GaAl4As2Sb3 (space group #119); HSE06; unit-cell parameter a: 4.224 Å; unit-cell edge length c: 29.87 Å; ρ: 4.317 g/cm3; mean nearest-neighbour distance: 2.574 Å; shortest As–X distance (X in the first shell): 2.505 Å; first-shell As bond distance (max.): 2.515 Å
WSe3O12 (space group #5), ε_[001] = +2%, uniaxial; HSE06; unit-cell parameter a: 9.605 Å; cell length b: 7.856 Å; unit-cell edge length c: 4.661 Å; ρ: 6.600 g/cm3; mean nearest-neighbour distance: 1.788 Å; shortest O–X distance (X in the first shell): 1.724 Å
Cs2Mg2KTlTe4 (space group #8); HSE06; unit-cell parameter a: 19.99 Å; cell length b: 4.782 Å; unit-cell edge length c: 9.998 Å; ρ: 4.113 g/cm3; mean nearest-neighbour distance: 3.109 Å; β angle of the conventional unit cell: 115.5 deg
Sn5STe4 (space group R-3m); r2SCAN; unit-cell parameter a: 4.430 Å; unit-cell edge length c: 54.00 Å; ρ: 6.165 g/cm3; mean nearest-neighbour distance: 3.108 Å; shortest S–X distance (X in the first shell): 2.964 Å; first-shell S bond distance (max.): 2.964 Å
C4F6 (space group #166), at p = 6 GPa; HSE06+D3; unit-cell parameter a: 6.990 Å; unit-cell edge length c: 7.541 Å; ρ: 2.530 g/cm3; mean nearest-neighbour distance: 1.307 Å; shortest C–X distance (X in the first shell): 1.185 Å; first-shell C bond distance (max.): 1.444 Å
Ag2ZnSiSSe3 (space group #8), Cm-ordered, unlike-pair fraction 67%; HSE06; unit-cell parameter a: 7.738 Å; cell length b: 7.851 Å; unit-cell edge length c: 7.282 Å; ρ: 5.108 g/cm3; mean nearest-neighbour distance: 2.331 Å
In2VF6 (space group #12), ferromagnetic configuration; PBEsol; unit-cell parameter a: 6.589 Å; cell length b: 7.420 Å; unit-cell edge length c: 6.478 Å; ρ: 4.460 g/cm3; mean nearest-neighbour distance: 1.988 Å; β angle of the conventional unit cell: 111.9 deg
In5NAs3Sb (space group R3m); PBEsol; unit-cell parameter a: 4.198 Å; unit-cell edge length c: 52.38 Å; ρ: 5.824 g/cm3; mean nearest-neighbour distance: 2.510 Å
ZrPd6Ga (space group Amm2), +0.5% biaxial strain in the (001) plane; r2SCAN; unit-cell parameter a: 7.888 Å; cell length b: 5.630 Å; unit-cell edge length c: 16.70 Å; ρ: 10.74 g/cm3; mean nearest-neighbour distance: 2.744 Å; shortest Pd–X distance (X in the first shell): 2.658 Å
Ta2W3 (space group #166); r2SCAN; unit-cell parameter a: 4.548 Å; unit-cell edge length c: 13.92 Å; ρ: 18.25 g/cm3; mean nearest-neighbour distance: 2.771 Å; shortest Ta–X distance (X in the first shell): 2.773 Å; first-shell Ta bond distance (max.): 2.808 Å
PdIn2Br4Cl2 (space group #139), ε_[001] = -0.5%, uniaxial; r2SCAN; unit-cell parameter a: 7.220 Å; unit-cell edge length c: 9.869 Å; ρ: 4.691 g/cm3; mean nearest-neighbour distance: 2.668 Å; shortest Cl–X distance (X in the first shell): 2.327 Å; first-shell Cl bond distance (max.): 2.327 Å
B1 hafnium(III) nitride; r2SCAN; unit-cell parameter a: 4.525 Å; ρ: 13.80 g/cm3; mean nearest-neighbour distance: 2.263 Å; shortest Hf–X distance (X in the first shell): 2.263 Å; first-shell Hf bond distance (max.): 2.263 Å [experiment: a = 4.512 Å (cubic, 298 K, X-ray diffraction), density 13.94 g/cm³ (fcc)]
carbon dioxide (space group #9); r2SCAN; unit-cell parameter a: 4.054 Å; cell length b: 6.950 Å; unit-cell edge length c: 6.724 Å; ρ: 3.087 g/cm3; mean nearest-neighbour distance: 1.386 Å; β angle of the conventional unit cell: 91.52 deg [experiment: CO2 (solid, Pa-3): density 1.607 g/cm³ (163 K)]
Cr3Fe5 (space group #65), (001) plane strained biaxially by -2%; PBEsol (remark: doubtful); unit-cell parameter a: 6.807 Å; cell length b: 6.818 Å; unit-cell edge length c: 3.551 Å; ρ: 8.771 g/cm3; mean nearest-neighbour distance: 2.396 Å; shortest Cr–X distance (X in the first shell): 2.384 Å
LiAgScAlSe4 (space group #5); HSE06; unit-cell parameter a: 8.476 Å; cell length b: 11.36 Å; unit-cell edge length c: 5.987 Å; ρ: 4.094 g/cm3; mean nearest-neighbour distance: 2.473 Å
CoSc2O (space group #166), ε_[0001] = -2%, uniaxial; r2SCAN; unit-cell parameter a: 3.124 Å; unit-cell edge length c: 19.07 Å; ρ: 5.096 g/cm3; mean nearest-neighbour distance: 2.335 Å; shortest Sc–X distance (X in the first shell): 2.259 Å; first-shell Sc bond distance (max.): 2.259 Å